Simulation summary

## KMgAs (P4/nmm), Al_{Mg} center, 1 out of 8
GGA-PBE results
substitutional energy: 1.33 eV